When Sr5Ca3Si4 (Pm) is calculated with r2SCAN, averaged at 300 K, the average hole effective mass is 0.93 m0.

When Ag2Cd5In4Se12 (P21) is calculated with r2SCAN+rVV10, averaged at 300 K, the average hole effective mass is 1.80 m0.

When Cu2IBr (P3m1) is calculated with r2SCAN+D4, averaged at 300 K, the average hole effective mass is 2.04 m0.

We ran r2SCAN+rVV10, averaged at 300 K on KLaHg2Se4 (P-3m1) and found that its average hole effective mass is 0.73 m0.

When BPSe4 (I222) is calculated with r2SCAN, averaged at 300 K, the average hole effective mass is 1.24 m0.

We ran PBE, averaged at 300 K on LiHf2N3 (Immm) and found that its average hole effective mass is 0.845 m0.

When ZnMoO2Br4 (C2) is calculated with r2SCAN+D4, averaged at 300 K, the average hole effective mass is 1.87 m0.

We ran a calculation of effective masses (r2SCAN on HSE06's structure, without spin-orbit coupling) on SrAs2O6 (P-31m) and found that its average hole effective mass is 6.53 m0, its DOS effective mass of electrons mde is 0.47 m0, its effective electron mass mn* in the direction of lowest mass is 0.43 m0, its m*e along the heaviest axis is 0.63 m0, its energy separation to the next conduction band at the CBM is 1.84 eV and its density of states effective mass of holes mdh is 17.23 m0.

We ran r2SCAN, averaged at 300 K on AgAuCl2 (C2/m) and found that its average hole effective mass is 1.30 m0.

When HgAsO3 (P-31m) is calculated with r2SCAN+D4, averaged at 300 K, the average hole effective mass is 0.80 m0.

We ran r2SCAN+rVV10, averaged at 300 K on CaMn2As2 (P-3m1) and found that its average hole effective mass is 0.45 m0.

When Zr2TiBr6 (Cm) is calculated with r2SCAN, averaged at 300 K, the average hole effective mass is 0.79 m0.

When ZnGeAsP (I212121) is calculated with a calculation of effective masses (r2SCAN on HSE06's structure, without spin-orbit coupling), the average hole effective mass is 0.36 m0, the DOS effective mass of electrons mde is 0.27 m0, the effective electron mass mn* in the direction of lowest mass is 0.19 m0, the m*e along the heaviest axis is 0.20 m0, the energy separation to the next conduction band at the CBM is 0.42 eV and the density of states effective mass of holes mdh is 0.55 m0.

We ran r2SCAN, averaged at 300 K on CaZnSn2P4 (I-4) and found that its average hole effective mass is 1.22 m0.

We ran r2SCAN, averaged at 300 K on MgZn2N2 (P-3m1) and found that its average hole effective mass is 1.10 m0.

We ran r2SCAN+rVV10, averaged at 300 K on BaPb2S3 (C2/m) and found that its average hole effective mass is 0.35 m0.

When WMoSe4 (P-6m2) is calculated with r2SCAN, averaged at 300 K, the average hole effective mass is 0.72 m0.

We ran r2SCAN+D4, averaged at 300 K on Lu2CCl2 (R-3m) and found that its average hole effective mass is 2.46 m0.

When LiZnP (P4/nmm) is calculated with r2SCAN, averaged at 300 K, the average hole effective mass is 0.37 m0.

We ran a calculation of effective masses (r2SCAN on HSE06's structure, without spin-orbit coupling) on Na2Cu2ZrS4 (C2/m) and found that its average hole effective mass is 0.85 m0, its DOS effective mass of electrons mde is 0.67 m0, its effective electron mass mn* in the direction of lowest mass is 0.31 m0, its m*e along the heaviest axis is 2.76 m0, its energy separation to the next conduction band at the CBM is 1.58 eV and its density of states effective mass of holes mdh is 1.61 m0.

We ran r2SCAN+rVV10, averaged at 300 K on CsInBr3 (Fm-3m) and found that its average hole effective mass is 0.51 m0.

When CsIO3 (R3m) is calculated with r2SCAN+rVV10, averaged at 300 K, the average hole effective mass is 1.10 m0.

We ran r2SCAN+rVV10, averaged at 300 K on Pt2GeSiSe2 (R3) and found that its average hole effective mass is 0.36 m0.

We ran a calculation of effective masses (r2SCAN on HSE06's structure, without spin-orbit coupling) on Ca3GeS4 (R3m) and found that its average hole effective mass is 0.25 m0, its DOS effective mass of electrons mde is 0.26 m0, its effective electron mass mn* in the direction of lowest mass is 0.20 m0, its m*e along the heaviest axis is 0.34 m0, its energy separation to the next conduction band at the CBM is 0.47 eV and its density of states effective mass of holes mdh is 0.23 m0.